When N trapped at a vacancy in Nb [Im-3m] (vacancies in equilibrium, under 1 bar each of NH3 and H2, if no compound forms) is calculated with PBEsol on rescaled r²SCAN geometries (remark: not checked against measurements; beyond the dilute limit, so only a formal value), the log10 of the nitrogen solubility (atoms per host atom) at 800 °C is -0.7. When N_i in orthorhombic RhSi [Pnma] (under 1 bar each of NH3 and H2, if no compound forms) is calculated with r²SCAN (remark: not checked against measurements), the log10 of the nitrogen solubility (atoms per host atom) at 100 °C is -36.1, the log10 of the nitrogen solubility (atoms per host atom) at 400 °C is -19.7 and the log10 of the nitrogen solubility (atoms per host atom) at 800 °C is -11.9. We ran PBEsol on rescaled r²SCAN geometries on interstitial N in Ir [Fm-3m] (under 1 bar each of NH3 and H2, if no compound forms) (remark: the same calculation in r2SCAN missed its lab check on heats of solution) and found that its log10 of the nitrogen solubility (atoms per host atom) at 100 °C is -49.9, its log10 of the nitrogen solubility (atoms per host atom) at 400 °C is -27.1 and its log10 of the nitrogen solubility (atoms per host atom) at 800 °C is -16.4. We ran r²SCAN on N_i in orthorhombic IrSi [Pnma] (under 1 bar of N2, if no compound forms) (remark: not checked against measurements) and found that its log10 of the nitrogen solubility (atoms per host atom) at 100 °C is -28.9, its log10 of the nitrogen solubility (atoms per host atom) at 400 °C is -18.2 and its log10 of the nitrogen solubility (atoms per host atom) at 800 °C is -13.3. We ran PBEsol on rescaled r²SCAN geometries on N_i in cubic RuAl [Pm-3m] (under 1 bar of N2, if no compound forms) (remark: not checked against measurements) and found that its log10 of the nitrogen solubility (atoms per host atom) at 100 °C is -9.8, its log10 of the nitrogen solubility (atoms per host atom) at 400 °C is -7.4 and its log10 of the nitrogen solubility (atoms per host atom) at 800 °C is -6.2. When interstitial N in Ti [P63/mmc] (under 1 bar of N2, if no compound forms) is calculated with r²SCAN+rVV10 on rescaled r²SCAN geometries (remark: the same calculation in r2SCAN missed its lab check on heats of solution; beyond the dilute limit, so only a formal value), the log10 of the nitrogen solubility (atoms per host atom) at 100 °C is 54.5, the log10 of the nitrogen solubility (atoms per host atom) at 400 °C is 28.2 and the log10 of the nitrogen solubility (atoms per host atom) at 800 °C is 16.1. We ran r²SCAN+rVV10 on rescaled r²SCAN geometries on N trapped at a vacancy in Ru [P63/mmc] (vacancies in equilibrium, under 1 bar each of NH3 and H2, if no compound forms) (remark: not checked against measurements) and found that its log10 of the nitrogen solubility (atoms per host atom) at 100 °C is -53.2, its log10 of the nitrogen solubility (atoms per host atom) at 400 °C is -28.7 and its log10 of the nitrogen solubility (atoms per host atom) at 800 °C is -17.2. When N trapped at a vacancy in Pt [Fm-3m] (vacancies in equilibrium, under 1 bar of N2, if no compound forms) is calculated with r²SCAN+rVV10 on rescaled r²SCAN geometries (remark: not checked against measurements; run without spin, though r2SCAN would give the crystal moments; a site further from the vacancy may bind it more), the log10 of the nitrogen solubility (atoms per host atom) at 100 °C is -38.0, the log10 of the nitrogen solubility (atoms per host atom) at 400 °C is -22.5 and the log10 of the nitrogen solubility (atoms per host atom) at 800 °C is -15.3. When N_i in cubic Mo [Im-3m] (under 1 bar each of NH3 and H2, if no compound forms) is calculated with PBEsol on rescaled r²SCAN geometries (remark: the same calculation in r2SCAN missed its lab check on heats of solution), the log10 of the nitrogen solubility (atoms per host atom) at 100 °C is -14.5, the log10 of the nitrogen solubility (atoms per host atom) at 400 °C is -7.2 and the log10 of the nitrogen solubility (atoms per host atom) at 800 °C is -3.6. We ran RPBE on N_i in cubic Fe [Im-3m] (ferromagnetic, under 1 bar each of NH3 and H2, if no compound forms) (remark: this method missed its lab check on heats of solution) and found that its log10 of the nitrogen solubility (atoms per host atom) at 100 °C is -9.4 and its log10 of the nitrogen solubility (atoms per host atom) at 400 °C is -4.4. When N_i in cubic RhAl [Pm-3m] (under 1 bar each of NH3 and H2, if no compound forms) is calculated with PBEsol on rescaled r²SCAN geometries (remark: not checked against measurements), the log10 of the nitrogen solubility (atoms per host atom) at 100 °C is -46.6, the log10 of the nitrogen solubility (atoms per host atom) at 400 °C is -25.1 and the log10 of the nitrogen solubility (atoms per host atom) at 800 °C is -14.9. When N trapped at a vacancy in Pd [Fm-3m] (vacancies in equilibrium, under 1 bar each of NH3 and H2, if no compound forms) is calculated with r²SCAN (remark: not checked against measurements; run without spin, though r2SCAN would give the crystal moments), the log10 of the nitrogen solubility (atoms per host atom) at 100 °C is -35.8, the log10 of the nitrogen solubility (atoms per host atom) at 400 °C is -18.9 and the log10 of the nitrogen solubility (atoms per host atom) at 800 °C is -10.9. When interstitial N in Al3Sc [Pm-3m] (under 1 bar each of NH3 and H2, if no compound forms) is calculated with PBEsol on rescaled r²SCAN geometries (remark: not checked against measurements; beyond the dilute limit, so only a formal value), the log10 of the nitrogen solubility (atoms per host atom) at 100 °C is -1.2, the log10 of the nitrogen solubility (atoms per host atom) at 400 °C is -0.1 and the log10 of the nitrogen solubility (atoms per host atom) at 800 °C is 0.6. We ran PBEsol on rescaled r²SCAN geometries on N bound to a monovacancy in cubic Cu [Fm-3m] (vacancies in equilibrium, under 1 bar of N2, if no compound forms) (remark: not checked against measurements) and found that its log10 of the nitrogen solubility (atoms per host atom) at 100 °C is -40.5, its log10 of the nitrogen solubility (atoms per host atom) at 400 °C is -24.0 and its log10 of the nitrogen solubility (atoms per host atom) at 800 °C is -16.3. We ran r²SCAN+rVV10 on rescaled r²SCAN geometries on interstitial N in AuAl2 [Fm-3m] (under 1 bar of N2, if no compound forms) (remark: not checked against measurements) and found that its log10 of the nitrogen solubility (atoms per host atom) at 100 °C is -20.8, its log10 of the nitrogen solubility (atoms per host atom) at 400 °C is -13.1 and its log10 of the nitrogen solubility (atoms per host atom) at 800 °C is -9.4. We ran r²SCAN on N bound to a monovacancy in cubic W [Im-3m] (vacancies in equilibrium, under 1 bar of N2, if no compound forms) (remark: not checked against measurements) and found that its log10 of the nitrogen solubility (atoms per host atom) at 100 °C is -36.8, its log10 of the nitrogen solubility (atoms per host atom) at 400 °C is -22.1 and its log10 of the nitrogen solubility (atoms per host atom) at 800 °C is -15.2. We ran r²SCAN on rescaled RPBE geometries on N bound to a monovacancy in cubic Ni [Fm-3m] (ferromagnetic, vacancies in equilibrium, under 1 bar of N2, if no compound forms) (remark: not checked against measurements; this functional tends to overestimate metals' moments) and found that its log10 of the nitrogen solubility (atoms per host atom) at 100 °C is -32.9, its log10 of the nitrogen solubility (atoms per host atom) at 400 °C is -19.9 and its log10 of the nitrogen solubility (atoms per host atom) at 800 °C is -13.8. When N_i in cubic NiAl [Pm-3m] (under 1 bar of N2, if no compound forms) is calculated with r²SCAN (remark: not checked against measurements), the log10 of the nitrogen solubility (atoms per host atom) at 100 °C is -24.6, the log10 of the nitrogen solubility (atoms per host atom) at 400 °C is -15.5 and the log10 of the nitrogen solubility (atoms per host atom) at 800 °C is -11.2. We ran PBEsol on rescaled r²SCAN geometries on N_i in orthorhombic NiSi [Pnma] (under 1 bar each of NH3 and H2, if no compound forms) (remark: not checked against measurements) and found that its log10 of the nitrogen solubility (atoms per host atom) at 100 °C is -35.2, its log10 of the nitrogen solubility (atoms per host atom) at 400 °C is -19.1 and its log10 of the nitrogen solubility (atoms per host atom) at 800 °C is -11.5. When N bound to a monovacancy in cubic Co [Fm-3m] (ferromagnetic, vacancies in equilibrium, under 1 bar each of NH3 and H2, if no compound forms) is calculated with PBEsol on rescaled RPBE geometries (remark: not checked against measurements), the log10 of the nitrogen solubility (atoms per host atom) at 100 °C is -27.9, the log10 of the nitrogen solubility (atoms per host atom) at 400 °C is -14.6 and the log10 of the nitrogen solubility (atoms per host atom) at 800 °C is -8.2. When N_i in cubic Rh [Fm-3m] (under 1 bar of N2, if no compound forms) is calculated with r²SCAN+rVV10 on rescaled r²SCAN geometries (remark: the same calculation in r2SCAN missed its lab check on heats of solution), the log10 of the nitrogen solubility (atoms per host atom) at 100 °C is -26.8, the log10 of the nitrogen solubility (atoms per host atom) at 400 °C is -16.8 and the log10 of the nitrogen solubility (atoms per host atom) at 800 °C is -12.1.